First-principles data

compound & space group & theory & result \\
\hline
Bi$_{4}$As$_{3}$S & No. 6 & GGA-PBEsol & magnetization M 0.00 μB per atom \\
NaInCl4 & P2/c & HSE06 hybrid DFT & calculated VBM–CBM gap 4.45 eV \\
Cu2AlBS4 & I-4 & ensemble Monte Carlo (on r2SCAN's valleys corrected by HSE06) & percentage fall in electron velocity from its maximum on doubling the field at 600 K 16 %; maximum electron drift velocity (T = 600 K) 0.785 10⁷ cm/s; electric field to reach 90% of the maximum electron drift velocity at 600 K 68 kV/cm; Monte Carlo electron mobility along the field at 600 K 140 cm²/Vs; mean electron energy ⟨E⟩ (F = 100 kV/cm, T = 600 K) 0.193 eV; transient electron drift velocity averaged over the initial 50 nm at 100 kV/cm and 600 K 0.81 10⁷ cm/s \\
Mg$_{2}$Ga$_{2}$Te$_{5}$ & No. 5 & HSE06 hybrid DFT & ΔE$_{f}$ -0.68 eV atom⁻¹ \\